Simulation summary

At the transition-state theory on rev-vdW-DF2//r2SCAN+rVV10 level, the reaction [Cl]* + Ru(EtCp)2 → EtCp* + [Cl]Ru(EtCp) (Ru(EtCp)2 = bis(ethylcyclopentadienyl)ruthenium) at a full inhibitor layer of chlorotrimethylsilane (bound by SiMe3Cl → SiC3H9* + Cl*; 2.2 per nm²), less one molecule per cell, on clean TiN(100) surface (in-plane cell area 1.78 nm², pressure of the gas 10 Pa) (remark: not checked against measurements; no saddle was found; the products lie above the transition state; with estimated vibrations) shows a log10 of the reaction probability per collision (250 °C) of -21.3.
According to transition-state theory on optB88-vdW//r2SCAN+rVV10, the reaction AcOH → C2H3O* + O* + H* (in which further bonds part too; AcOH = acetic acid) on clean molybdenum (110) surface (in-plane cell area 1.12 nm², pressure of the gas 10 Pa) (remark: r2SCAN+rVV10 missed its lab check on sticking probabilities) has a log10 of the reaction probability per collision (250 °C) of 0.0.
According to transition-state theory on r2SCAN+rVV10, the reaction N-H* + Si2Cl6 → N-Si(SiCl3)Cl2* + HCl on a-Si$_{3}$N$_{4}$ with an areal density of 4.3 per nm² for NH$_{2}$ and 4.3 per nm² for NH (in-plane cell area 1.16 nm², pressure of the gas 10 Pa) (remark: this method missed its lab check on sticking probabilities; its edge-sharing tetrahedra may be unusually reactive; one patch of a glass that a learned potential made; the slab has a lower form) has a log10 of the reaction probability per collision (250 °C) of -1.7.
According to transition-state theory on rev-vdW-DF2//r2SCAN+rVV10, the reaction Mo(C6H6)2 → C12H11Mo* + H* (by C-H scission) at a full inhibitor layer of (dimethylamino)trimethylsilane (bound by SiMe3(NMe2) → SiC5H14N* + ½ H2; 2.0 per nm²), less one molecule per cell, on clean tungsten (110) surface (in-plane cell area 1.48 nm², pressure of the gas 10 Pa) (remark: not checked against measurements; a structure isn't fully relaxed; with estimated vibrations) has a log10 of the reaction probability per collision (250 °C) of 0.0.
According to transition-state theory on r2SCAN+rVV10, the reaction O-H* + Mo(NMe2)4 → O-Mo(NMe2)3* + HNMe2 (Mo(NMe2)4 = tetrakis(dimethylamido)molybdenum) on amorphous SiO$_{2}$ surface with an OH density of 4.1 nm⁻² (in-plane cell area 1.45 nm², pressure of the gas 10 Pa) (remark: this method missed its lab check on sticking probabilities; an upper limit; no saddle was found; one patch of a glass that a learned potential made; the slab has a lower form) has a log10 of the reaction probability per collision (250 °C) of 0.0.
According to transition-state theory with Eckart tunneling on ωB97M-V//ωB97X-D3(BJ), the gas-phase abstraction Ru(C2H5)Cp(CO)2 + H → Ru(CH3CH)Cp(CO)2 + H2 (remark: not checked against measurements) has a log10 of the reaction probability per collision (100 °C, high-pressure limit) of -4.3, a log10 of the reaction probability per collision (200 °C, high-pressure limit) of -3.9, a log10 of the reaction probability per collision (300 °C, high-pressure limit) of -3.6 and a log10 of the reaction probability per collision (400 °C, high-pressure limit) of -3.4.
At the transition-state theory on HSE06-D3(BJ)//r2SCAN+rVV10 level, the reaction O-H* + Ru(EtCp)2 → O-Ru(EtCp)* + EtCpH (Ru(EtCp)2 = bis(ethylcyclopentadienyl)ruthenium) at a full inhibitor layer of ethanol (bound by EtOH + OH* → C2H5O* + H2O; 5.4 per nm²), less one molecule per cell, on amorphous Al$_{2}$O$_{3}$ surface with an OH density of 7.2 nm⁻² (in-plane cell area 1.11 nm², pressure of the gas 10 Pa) (remark: not checked against measurements; no saddle was found; one patch of a glass that a learned potential made; the products lie above the transition state; the slab has a lower form; with estimated vibrations) shows a log10 of the reaction probability per collision (250 °C) of -24.2.